Calculated properties

[HSEsol] ScMnFe₄ (No. 216), neutral antisite iron on the manganese sublattice (FeMn), 24 atoms per supercell: density of states within about 0.4 eV of the Fermi energy = 0.597 states/eV per atom, spin polarization around the Fermi energy = -66.27 %, cell spin magnetic moment = 53.57 μ_B, highest spin moment of any atom = 4.034 μ_B
[HISS] SrCo₃Ge₂ (No. 191): density of states within about 0.4 eV of the Fermi energy = 0.323 states/eV per atom